Computed values

Task: estimate the HSE06 hybrid DFT result for an O vacancy near the interface of monoclinic HfO2(001) on amorphous SiO2 (distance to interface 1 = 4.8 Å, in a-SiO2, Si coordination number 2) (remark: one site in one model; a metastable level; this method missed its lab check).
Answer: ε(+2/+1) − E_VBM (monoclinic HfO2) 1.82 eV, (+2/+1) charge transition level below the CBM of monoclinic HfO2 3.86 eV, E(+2/+1) − EV, with EV of amorphous SiO2 2.38 eV, trap depth below the conduction band of amorphous SiO2, +2/+1 transition 5.10 eV, ε(+1/0) − E_VBM (monoclinic HfO2) 1.15 eV and (+1/0) charge transition level below the CBM of monoclinic HfO2 4.53 eV